First-principles data

NiW (R-3m); EAM (force field) (remark: without LO-TO splitting); top zone-centre optical mode 243 cm⁻¹
CuH3K (Pm-3m, #221), with the lattice vectors of KCrH3; DFT (LDA) (remark: without LO-TO splitting); top zone-centre optical mode 937 cm⁻¹
BiGeMgP (R3m, #160); PET-OMAD-S (machine-learned potential) (remark: without LO-TO splitting); top zone-centre optical mode 393 cm⁻¹
AlO4P (I-4, #82); DFT-PBEsol (remark: without LO-TO splitting); top zone-centre optical mode 1090 cm⁻¹
NaSb2Se4Tl (C2/m, #12), -1% axial strain in the [001] direction; DFT-PBEsol (remark: without LO-TO splitting); top zone-centre optical mode 177 cm⁻¹
HfPt2S8Sn (C2/m, #12); PET-OMat-S (machine-learned potential) (remark: without LO-TO splitting); top zone-centre optical mode 333 cm⁻¹
ordered In0.5Ga0.5Sb (P3m1, #156), ε_biax = -3% in the (10-10) plane; DFT-PBEsol (remark: without LO-TO splitting); top zone-centre optical mode 210 cm⁻¹
ordered Cd0.5Zn0.5S (R3m, #160); Stillinger-Weber (force field) (remark: without LO-TO splitting); top zone-centre optical mode 449 cm⁻¹